DFT results

Calculations on HfTaN₂ (space group P4/mmm) with r²SCAN yield a volumetric mass density of 14.52 g/cm^3, an E_hull (compound itself excluded from the hull) of 221 meV/atom, a cohesive energy of the solid of 7.39 eV atom⁻¹ and a D(EF) of 0.38 per eV per atom. With r²SCAN, we obtain for Ru2VO6 (space group P42/mnm) a formation energy from the elements of -1.64 eV atom⁻¹. Calculations on In₂P₃N₇ (space group P4̄2₁m) (temperature: 300, mass of: In, mass: 31.0) with Boltzmann equation in r2SCAN, with In's mass set to 31 yield a share of κ_lat due to interband phonon tunnelling at 300 K (r2SCAN, Boltzmann equation, mass substitution on one element) of 26.99 %, a four-phonon contribution to the total scattering rate of heat-carrying phonons at 300 K with one element's mass modified (BTE, r2SCAN) of 19.2 %, a phonon MFP at 50% κL accumulation at 300 K from the r2SCAN BTE with the atomic mass of one element modified of 7.1 nm, a r2SCAN phonon thermal conductivity in the a direction at 300 K from Boltzmann transport theory with one element's mass artificially altered of 3.90 W/(m K), a κl,b (300 K, BTE, r2SCAN, mass substitution on one element) of 3.90 W/(m K) and a phonon thermal conductivity in the c direction at 300 K from the BTE with r2SCAN force constants and one element assigned a different mass of 3.01 W/(m K). Calculations on Pt₂MoO₄ (space group P2/c) with r²SCAN yield a net spin moment of 0.00 μB/atom. Calculations on Ir₂TeO₆ (space group P4₂/mnm) with r²SCAN yield a V/N of 11.5 Å³ per atom. With r²SCAN, we obtain for B₉C₂N₉ (space group R3m) a bulk modulus B0 of 395 GPa. With Boltzmann equation in r2SCAN+rVV10, we obtain for Cs₂Hg₂CdGeTe₆ (space group C2/c) (temperature: 300) a r2SCAN Boltzmann-equation mean phonon linewidth relative to frequency at 300 K of 13.90 %. Calculations on InGeTe2 (space group R-3m) with G0W0 from r2SCAN yield a quasiparticle band narrowing at the Fermi energy (G₀W₀ on top of r²SCAN) of -2 %, an occupied band width W_occ (G0W0 starting from r²SCAN) of 6.39 eV and a Fermi-level renormalisation factor Z from single-shot GW on r²SCAN of 0.75. With Boltzmann equation in PET-MAD, on a structure that the potential relaxed and DFT didn't, we obtain for ScAl(BO₃)₂ (space group R3̄) (temperature: 300) a ratio of coherences' conductivity κC to total lattice thermal conductivity at 300 K (Boltzmann equation, machine-learned force field) of 2.14 %, a MLIP-BTE ratio of four-phonon to total scattering for heat-conducting modes at T = 300 K of 3.3 %, a MLIP-BTE mean free path Λ50 at 50% thermal conductivity accumulation at 300 K of 36.1 nm, a κ_lat (a axis, 300 K, MLIP-BTE) of 19.72 W/(m K), a bb component of the lattice thermal conductivity tensor at 300 K (BTE with MLIP force constants) of 19.72 W/(m K) and a MLIP-based BTE lattice thermal conductivity along c at 300 K of 18.84 W/(m K). Calculations on CsSn₂GeSb₃ (space group Pnma) (temperature: 900, bands: hse06, carriers: electrons, doping: 19) with phonons at Γ and the response to a field (r2SCAN) yield a static dielectric constant used in AMSET of 14.8 and an effective energy of the polar optical phonons of 9 meV. Calculations on YCo2Si2 (space group I4/mmm) with r²SCAN yield a volumetric mass density of 6.06 g/cm^3, an E_hull (compound itself excluded from the hull) of -97 meV/atom, a cohesive energy of the solid of 5.33 eV atom⁻¹ and a D(EF) of 0.43 per eV per atom. With r²SCAN, we obtain for ordered Hf₀.₅Zr₀.₅N (space group I4₁/amd) a G of 164 GPa and a Young's modulus of 411 GPa. Calculations on MoNS (space group R3̄m) with r2SCAN+rVV10 yield a net spin moment of 0.00 μB/atom. Calculations on SrB₂O₄ (space group P2₁/c) with G0W0 from r2SCAN (with r2SCAN's spin-orbit coupling added) yield a calculated Eg^dir (G0W0+SOC) of 9.50 eV and a calculated minimum direct gap minus fundamental gap from G0W0 with spin-orbit coupling of 0.00 eV. Calculations on the (100) surface of HfSnO4 (space group Cmmm) with r²SCAN yield a γ_surf of 1.40 J/m^2. With r²SCAN, we obtain for CuTa₃O₈ (space group P2₁/c) a formation energy from the elements of -2.75 eV atom⁻¹. Calculations on LiBa₃Ru₂O₉ (space group Cmcm) with r2SCAN with the gap of HSE06, with independent particles yield an extinction coefficient κ of the film at a wavelength of 248 nm of 0.47 and a film n at 248 nm of 2.10. With r²SCAN, we obtain for KBaBi2O6 (space group Fm-3m) a formation energy from the elements of -1.66 eV atom⁻¹. With r²SCAN, we obtain for ZrO(O₂) (space group P2₁/m) a calculated Kane energy EP of the lowest direct interband transition of 0.00 eV. With r2SCAN+rVV10, we obtain for RhSiSe (space group Pbca) a largest eigenvalue of κ_lat (r2SCAN, phonon BTE, T = 300 K) of 23.69 W/(m K). With the Bethe-Salpeter equation (on r2SCAN's bands), we obtain for BNH (space group Cmcm) a BSE binding energy of the lowest singlet exciton of 1.175 eV, a ΔEST of 142.0 meV, a lowest bright exciton oscillator strength for optimally polarised light of 31.5 per nm³, a first bright exciton's total oscillator strength of 10.50 per nm³, an E(first non-dark singlet) − E(S1) of 0.000 meV and a first bright exciton energy above S1 of 0.000 meV. With r²SCAN, we obtain for a (112)-oriented surface of Pb₃Th₅O₄ (space group P4/mmm) an electron work function of 3.16 eV. With r²SCAN, we obtain for BaPbTi₂O₆ (space group I4mm) a volumetric mass density of 6.84 g/cm^3, an E_hull (compound itself excluded from the hull) of 5 meV/atom and a cohesive energy of the solid of 6.10 eV atom⁻¹. Calculations on a (100)-oriented surface of BeSi₄S₉ (space group P4₂/mnm) with r²SCAN yield a γ_surf of 0.08 J/m^2.